Cs₃Pa₄O₁₂ [Im3̄m, no. 229] by r²SCAN => shortest Pa–O distance 2.19 Å, shortest Cs–O distance 3.07 Å
CuNiF4 [P21/c] by r2SCAN+U => shortest Cu–F distance 1.88 Å, shortest Ni–F distance 1.99 Å
C₃₄H₂₂N₄O₈ [P1̄, no. 2] by r2SCAN+rVV10 => shortest H–O distance 1.01 Å, shortest C–H distance 1.08 Å, shortest H–N distance 1.11 Å, shortest C–O distance 1.22 Å, shortest C–N distance 1.32 Å, closest C–C contact distance 1.36 Å
Pt₃Cu₂ [P3̄m1, no. 164] by r²SCAN => shortest Pt–Cu distance 2.64 Å
NiPt [Pmmm, no. 47] by r²SCAN => closest Ni–Ni contact distance 2.41 Å, shortest Ni–Pt distance 2.52 Å, closest Pt–Pt contact distance 2.68 Å
La₂Ir₄SnSb₃ [P4̄m2, no. 115] by r²SCAN => shortest Ir–Sb distance 2.57 Å, shortest Ir–Sn distance 2.64 Å, shortest La–Sb distance 3.40 Å
LiAgIn₂Te₄ [I4̄2m, no. 121] by r2SCAN+rVV10 => shortest Li–Te distance 2.71 Å, shortest Ag–Te distance 2.77 Å, shortest In–Te distance 2.81 Å
V2Mo3Cr [Cmmm] by r²SCAN => shortest Mo–Cr distance 2.61 Å, shortest V–Mo distance 2.63 Å
Ba₂RhPdGe [P4/nmm, no. 129] by r²SCAN => shortest Rh–Ge distance 2.49 Å, shortest Ba–Pd distance 3.10 Å
VNi₆Ir₂ [C2/m, no. 12] by r²SCAN => closest Ni–Ni contact distance 2.46 Å, shortest V–Ir distance 2.51 Å
Zr₃CSbN [P3̄m1, no. 164] by r²SCAN => shortest Zr–C distance 2.28 Å, shortest Zr–N distance 2.29 Å, shortest Zr–Sb distance 2.99 Å
Th2Ag [I4/mcm] by r²SCAN => closest Ag–Ag contact distance 2.90 Å, shortest Th–Ag distance 3.23 Å